Within DFT (r2SCAN), Li2Cu3(SeO3)2(SeO4)2 (space group C2/c) is found to have a specific heat capacity at constant volume cV (T = 298 K) of 0.571 J/(g K).
alpha-SeO2 was studied in r2SCAN+rVV10, where its specific heat capacity at constant volume cV (T = 298 K) equals 0.507 J/(g K).
Lu2MgSe4 (space group Fd-3m) was studied in r2SCAN+rVV10, where its specific heat capacity at constant volume cV (T = 298 K) equals 0.241 J/(g K).
Au2InSbSe4 (space group P1) was studied in r2SCAN+rVV10, where its specific heat capacity at constant volume cV (T = 298 K) equals 0.203 J/(g K).
Ba5In4Te4S7 (space group Imm2) was studied in r2SCAN+rVV10, where its specific heat capacity at constant volume cV (T = 298 K) equals 0.253 J/(g K).
Within DFT (r2SCAN), K5ScO4 (space group Pmmn) is found to have a specific heat capacity at constant volume cV (T = 298 K) of 0.726 J/(g K).
Within r2SCAN+rVV10, Ba2GeS4 (space group Pnma) is found to have a specific heat capacity at constant volume cV (T = 298 K) of 0.339 J/(g K).
PbFCl-type LaSF was studied in DFT (r2SCAN), where its specific heat capacity at constant volume cV (T = 298 K) equals 0.362 J/(g K).
Within r2SCAN+rVV10, Sr2MgBiSb (space group Cmc2_1) is found to have a specific heat capacity at constant volume cV (T = 298 K) of 0.228 J/(g K).
Within DFT (r2SCAN), InGaS3 (space group P6_1) is found to have a specific heat capacity at constant volume cV (T = 298 K) of 0.400 J/(g K).
Cs3AlGe2O7 (space group C2/c) was studied in DFT (r2SCAN), where its specific heat capacity at constant volume cV (T = 298 K) equals 0.368 J/(g K).
β-Ga2Se3 (space group Cc) was studied in DFT (r2SCAN), where its specific heat capacity at constant volume cV (T = 298 K) equals 0.312 J/(g K).